First-principles data

At the transition-state theory on rev-vdW-DF2//r²SCAN+rVV10 level, the reaction O-H* + HfCp(NMe2)3 → O-Hf(C5H5)(NMe2)2* + HNMe2 (HfCp(NMe2)3 = (cyclopentadienyl)tris(dimethylamido)hafnium) at a full inhibitor layer of trimethoxy(phenyl)silane (bound by SiPh(OMe)3 + H* → SiC8H11O2* + CH4O; 2.1 per nm²), less one molecule per cell, on amorphous SiO2 with 4.1 OH/nm² (lateral cell area 1.45 nm², under 10 Pa of gas) (remark: not checked against measurements; one patch of a glass that a learned potential made; the reference layer relaxed to a lower form; the slab has a lower form; with estimated vibrations) shows a Arrhenius activation energy of the reaction from the adsorbed state (250 °C) of 0.29 eV, a log10 of the rate constant of the reaction from the adsorbed state in s⁻¹ (250 °C) of 9.2, a log10 of the reverse rate constant in s⁻¹ (250 °C) of 9.0 and a log10 of the reaction probability per collision (250 °C) of -1.4.
At the transition-state theory on ωB97M-V//r²SCAN+rVV10 level, the reaction BuSH → SBu* + H* (by S-H scission; BuSH = butanethiol) on Ge(100)-(2×1), with one H on each dimer atom (1.28 nm² cell, gas at 10 Pa) (remark: r2SCAN+rVV10 missed its lab check on sticking probabilities) shows a Arrhenius activation energy of the reaction from the adsorbed state (250 °C) of 1.57 eV, a log10 of the rate constant of the reaction from the adsorbed state in s⁻¹ (250 °C) of -2.9, a log10 of the reverse rate constant in s⁻¹ (250 °C) of -2.4 and a log10 of the forward rate per site in s⁻¹, ignoring the reverse reaction (250 °C) of -11.4.